formula & symmetry & method & result \\
\hline
Mg8Pt2Au & C2/m, monoclinic & r2SCAN & orbital-resolved DOS at E_F for Pt 5d (eV⁻¹ per Pt atom) 0.13; orbital-resolved DOS at E_F for Au 5d (eV⁻¹ per Au atom) 0.041 \\
B2 ScZn & Pm-3m & r2SCAN & orbital-resolved DOS at E_F for Sc 3d (eV⁻¹ per Sc atom) 1.18; orbital-resolved DOS at E_F for Zn 3d (eV⁻¹ per Zn atom) 0.020 \\
La7Ga3N2 & Cmmm, orthorhombic & r2SCAN & orbital-resolved DOS at E_F for La 5d (eV⁻¹ per La atom) 0.77; orbital-resolved DOS at E_F for La 4f (eV⁻¹ per La atom) 0.091; orbital-resolved DOS at E_F for Ga 4s (eV⁻¹ per Ga atom) 0.024; orbital-resolved DOS at E_F for Ga 4p (eV⁻¹ per Ga atom) 0.56; orbital-resolved DOS at E_F for N 2p (eV⁻¹ per N atom) 0.046 \\
Ca3Ir4Ge13 & Pm-3n, cubic & r2SCAN & orbital-resolved DOS at E_F for Ca 3d (eV⁻¹ per Ca atom) 0.20; orbital-resolved DOS at E_F for Ir 5d (eV⁻¹ per Ir atom) 0.23; orbital-resolved DOS at E_F for Ge 4s (eV⁻¹ per Ge atom) 0.049; orbital-resolved DOS at E_F for Ge 4p (eV⁻¹ per Ge atom) 0.34 \\